Simulation summary

compound	space group	method	D(E) averaged from about 0.2 eV below to about 0.2 eV above E$_F$ [states/eV per atom]
cubic Hf$_3$TaN	Pm-3m	vdW-DF	0.593